We ran transition-state theory on rev-vdW-DF2//r2SCAN+rVV10 on the reaction O-H* + Si(nPr)Cl3 → O-Si(nPr)Cl2* + HCl (first ligand exchange) on amorphous SiO2 with an areal OH density of 4.1 groups/nm² (lateral cell area of 1.45 nm²) (remark: r2SCAN+rVV10 missed its lab check on barriers; a higher saddle may lie on the way; one patch of a glass that a learned potential made) and found that its log10 of the surface reaction rate constant in s⁻¹, starting from the adsorbed state, at 300 °C is 0.6 and its log10 of the surface reaction rate constant in s⁻¹, starting from the adsorbed state, at 400 °C is 2.2.
We ran transition-state theory on rev-vdW-DF2//r2SCAN+rVV10 on the reaction O-H* + AlCl3 → O-AlCl2* + HCl (first ligand exchange) on OH-functionalized Si(100)-(2×1) with one OH/H pair on each dimer, identically oriented throughout the row (lateral cell size 1.18 nm²) (remark: r2SCAN+rVV10 missed its lab check on barriers) and found that its base-10 logarithm of the forward reaction rate constant (s⁻¹) from the adsorbed complex at 100 °C is 1.4, its base-10 logarithm of the forward reaction rate constant (s⁻¹) from the adsorbed complex at 200 °C is 3.8, its base-10 logarithm of the forward reaction rate constant (s⁻¹) from the adsorbed complex at 300 °C is 5.3 and its base-10 logarithm of the forward reaction rate constant (s⁻¹) from the adsorbed complex at 400 °C is 6.4.
We ran transition-state theory on HSE06-D3(BJ)//r2SCAN+rVV10 on the reaction O-H* + O-AlMe2* → (O)2AlMe* + CH4 (later ligand exchange; following O-H* + AlMe3 → O-AlMe2* + CH4; the grafted Al is bonded to one O and one OH of the surface) on α-Al2O3(0001), hydroxylated, 15.3 bridging OH groups/nm² (lateral cell area of 1.37 nm²) (remark: r2SCAN+rVV10 missed its lab check on barriers) and found that its common logarithm of the reaction rate constant over the barrier (s⁻¹) at T = 100 °C is 3.8, its common logarithm of the reaction rate constant over the barrier (s⁻¹) at T = 200 °C is 5.8, its common logarithm of the reaction rate constant over the barrier (s⁻¹) at T = 300 °C is 7.0 and its common logarithm of the reaction rate constant over the barrier (s⁻¹) at T = 400 °C is 8.0.
We ran transition-state theory on r2SCAN+rVV10 on the reaction Si2H6(g) → SiH3* + SiH3* (dissociative adsorption; SiH3 goes to the Si atom and SiH3 to the Sn atom) at the two atoms of one dimer (bare Si and bare Sn) on H-terminated Si(001)-(2×1) except at the reaction site (lateral cell area of 2.36 nm²) (remark: this method missed its lab check on barriers; one fragment hasn't reached its own site) and found that its log10 of the surface reaction rate constant in s⁻¹, starting from the adsorbed state, at 800 °C is 9.9 and its log10 of the surface reaction rate constant in s⁻¹, starting from the adsorbed state, at 1000 °C is 10.3.